We ran r2SCAN+rVV10 on Ba2MnTeSe2 in Pnma, no. 62 and found that its calculated min. direct gap is 1.62 eV and its calculated fundamental gap including spin–orbit effects is 1.56 eV.

When SrGaTeO5 in C2/c, no. 15 is calculated with DFT-r2SCAN, the Te 5p electron count per atom (filled states) is 1.4, the DOS-weighted average of E − EF over occupied Te 5p states is -7.49 eV, the O 2p electron count per atom (filled states) is 5.0 and the DOS-weighted average of E − EF over occupied O 2p states is -4.54 eV.

When Si(SO4)2 in C2/m, no. 12 is calculated with r2SCAN+rVV10, the heat of formation is -1.62 eV per atom.

When umangite (Cu3Se2) is calculated with DFT-r2SCAN, the Im ε_inter at ħω = 3 eV is 4.6 and the Im ε_inter at ħω = 5 eV is 7.7.

When Pt2AlSi in P21/m is calculated with DFT-r2SCAN, the volume per atom is 16.1 Å³/atom.

We ran DFT-r2SCAN on Hf2Ni9Cu in P4/mmm and found that its principal EFG component Vzz at the Cu site is 0.27 ×10²¹ V/m², its Cu quadrupolar asymmetry parameter ηQ is 0.00, its magnitude of the Cu quadrupole coupling constant is 1.44 MHz and its highest Cu NQR frequency is 0.719 MHz.

We ran DFT-r2SCAN on YNiGe2 in Cmcm, no. 63 and found that its Ge 4p electron count per atom (filled states) is 2.9 and its DOS-weighted average of E − EF over occupied Ge 4p states is -3.68 eV.

We ran DFT-r2SCAN on LaNiCuSi2 in P4/nmm, no. 129 and found that its stiffness coefficient c11 is 227 GPa, its stiffness coefficient c12 is 50.7 GPa, its stiffness coefficient c13 is 89.1 GPa, its stiffness coefficient c33 is 194 GPa, its stiffness coefficient c44 is 93.8 GPa and its stiffness coefficient c66 is 53.7 GPa.

When TaNbCrMn in P4mm is calculated with DFT-r2SCAN, the magnetic moment is 0.18 Bohr magnetons per atom.

We ran DFT-r2SCAN on PdPtCuIn in I-4m2, no. 119 and found that its N_4d(EF) of Pd in states/(eV·Pd atom) is 0.14, its N_5d(EF) of Pt in states/(eV·Pt atom) is 0.15, its N_3d(EF) of Cu in states/(eV·Cu atom) is 0.11, its N_5s(EF) of In in states/(eV·In atom) is 0.061 and its N_5p(EF) of In in states/(eV·In atom) is 0.27.

When Sc3SI4Br3 in P3m1 is calculated with r2SCAN+rVV10, the mean atoms-in-molecules (AIM) charge on Sc is 1.85 e, the mean atoms-in-molecules (AIM) charge on S is -1.16 e, the mean atoms-in-molecules (AIM) charge on I is -0.60 e and the mean atoms-in-molecules (AIM) charge on Br is -0.66 e.

We ran DFT-r2SCAN on La3Au2Zn9 in Immm, no. 71 and found that its stiffness coefficient c11 is 132 GPa, its stiffness coefficient c12 is 63.7 GPa, its stiffness coefficient c13 is 46.0 GPa, its stiffness coefficient c22 is 104 GPa, its stiffness coefficient c23 is 64.1 GPa and its stiffness coefficient c33 is 128 GPa.

When ZrNb2Pd9 in I4/mmm, no. 139 is calculated with DFT-r2SCAN, the volume per atom is 15.5 Å³/atom.

When Y3Cu4Ge2 in P-62m is calculated with DFT-r2SCAN, the Im ε_inter at ħω = 3 eV is 13 and the Im ε_inter at ħω = 5 eV is 7.3.

We ran r2SCAN+rVV10 on K3AcNp2S6 in C2/m, no. 12 and found that its VB effective density of states at 300 K is 6.5e+19 cm^-3, its energy offset ΔE to the next same-spin valence band is 0.00 eV and its splitting between the highest spin-up and highest spin-down valence states is 2.14 eV.

We ran DFT-r2SCAN on Hf3Ru4Sb in R-3m, no. 166 and found that its logarithmic derivative of the magnetic moment with respect to volume is 2.94 and its B is 201 GPa.

We ran DFT-r2SCAN on MnTeF2 in R-3m, no. 166 and found that its avg. spin mag. moment per Mn (own + induced) is 4.65 μB.

When HfMo2 in I4/mmm, no. 139 is calculated with DFT-r2SCAN, the real part of the relative permittivity at 633 nm is 9.0 and the imaginary part of the dielectric function at 633 nm is 34.

When NaMg2RhH8 in P-3m1 is calculated with DFT-r2SCAN, the volume per atom is 10.3 Å³/atom.

We ran DFT-r2SCAN on Mg2Rh4GaGe in P4/mmm, no. 123 and found that its real part of the relative permittivity at 633 nm is 1.2 and its imaginary part of the dielectric function at 633 nm is 18.

When U4Tc7Ge6 in Im-3m is calculated with DFT-r2SCAN, the U 6d electron count per atom (filled states) is 3.0, the DOS-weighted average of E − EF over occupied U 6d states is -3.18 eV, the U 5f electron count per atom (filled states) is 2.9, the DOS-weighted average of E − EF over occupied U 5f states is -1.03 eV, the Tc 4d electron count per atom (filled states) is 6.1 and the DOS-weighted average of E − EF over occupied Tc 4d states is -2.18 eV.

We ran DFT-r2SCAN on SrAu2In in P6_3/mmc, no. 194 and found that its reflectivity (450 nm) is 50 %, its reflectivity (550 nm) is 58 %, its reflectivity (633 nm) is 69 % and its reflectivity (650 nm) is 70 %.

We ran r2SCAN shifted to the HSE06 gap on BaFeN2 in Cmce, no. 64 and found that its refractive index n along [100] at λ = 589 nm is 3.29, its index of refraction along b at a wavelength of 589 nm is 3.20 and its nc(589 nm) is 3.43.

We ran r2SCAN+U on AgCdPuO5 in C2/c and found that its energy above the ground-state hull is 186 meV/atom and its density ρ is 7.00 g/cm^3.